DFT results

Calculations on the initial uptake of tetrakis(dimethylamido)hafnium after the inhibitor aniline (100 Pa; a layer with a one-molecule gap in each cell wherever it stays) on clean tungsten (110) versus OH-terminated amorphous InGaZnO4 (6.9 OH/nm²) (p_precursor = 10 Pa) with transition-state theory on r²SCAN+rVV10 (no better than guessing on published processes) (remark: this method missed its lab check on sticking probabilities; first steps on ideal surfaces, not a film's selectivity; one patch of a glass that a learned potential made; the slab has a lower form; this approach missed its lab check on selectivity; uptake on InGaZnO4 may be too low; uptake on W(110) may be too high) yield a log10 of the uptake rate on W(110) over that on InGaZnO4 (150 °C) of 11.0 and a log10 of the uptake rate on W(110) over that on InGaZnO4 (250 °C) of 10.8.